Computed values

Q: What does r2SCAN give for a slab cut parallel to the (110) plane of GdCu (thickness ≈ 12 Å)?
A: The electron work function is 3.16 eV.